{"compound": "4H-SiC", "system": "complex formed by the C self-interstitial and Ga substituting for Si, charge-state-specific ground-state geometry", "method": "HSE06 hybrid DFT", "remark": "not checked against measurements", "shift of the defect formation energy on -1.5% hydrostatic volume change, q = -1, Fermi level pinned at the valence band maximum [meV]": 331, "shift of the defect formation energy on +1.5% hydrostatic volume change, q = -1, Fermi level pinned at the valence band maximum [meV]": -324, "formation enthalpy change of the defect in charge state -1 with -2% equibiaxial strain in the (001) plane, Fermi energy at the valence-band edge [meV]": 749, "formation enthalpy change of the defect in charge state -1 with +2% equibiaxial strain in the (001) plane, Fermi energy at the valence-band edge [meV]": -947, "formation enthalpy change of the defect in charge state -1 with uniaxial loading along [100] to -1% strain, preferred orientation, Fermi energy at the valence-band edge [meV]": 43, "formation enthalpy change of the defect in charge state -1 with uniaxial loading along [100] to +1% strain, preferred orientation, Fermi energy at the valence-band edge [meV]": -302}